Simulation summary

Hf6SiBi2 (P31m, no. 157), V_Hf^{×} (11-fold site), supercell size: 27 atoms, reference: pure elements by vdW-DF-C09 (remark: doubtful: it includes the strain energy of another functional's geometry) -> formation energy 1.66 eV
ZrZnGa2 intermetallic (P4/mmm, no. 123), V_Zr^{×}, supercell size: 32 atoms, reference: pure elements by DFT (PBEsol) (remark: doubtful) -> formation energy 2.62 eV
tetragonal ZrOS (P4/nmm, no. 129), V_Zr^{×}, supercell size: 24 atoms, reference: pure elements by SevenNet-0 (machine-learned potential) -> formation energy 8.14 eV
iridium zinc silicide (Ir4Zn3Si) (I4/mmm, no. 139), Ir_Zn^{×} (14-fold site), supercell size: 32 atoms, reference: pure elements by MACE-MPA-0 (machine-learned potential) -> formation energy 1.92 eV
Na2AcSbTe4 (P2/m, no. 10), Te_i^{×}, supercell size: 32 atoms, reference: pure elements by BLYP (remark: doubtful: it includes the strain energy of another functional's geometry) -> formation energy 1.25 eV
Pt5AlSn intermetallic (P4/mmm, no. 123), Sn_Pt^{×} (11-fold site), supercell size: 28 atoms, reference: pure elements by rSCAN (remark: doubtful: it includes the strain energy of another functional's geometry) -> formation energy 0.01 eV
LaPt3Al2 intermetallic (Cmcm, no. 63), La_Al^{×}, supercell size: 24 atoms, reference: pure elements by OFR2 (remark: doubtful: it includes the strain energy of another functional's geometry) -> formation energy 1.41 eV
Mg4SnSiO8 (C2/m), neutral O interstitial, 28-atom cell, from the pure elements by DFT (r2SCAN) -> formation energy 1.50 eV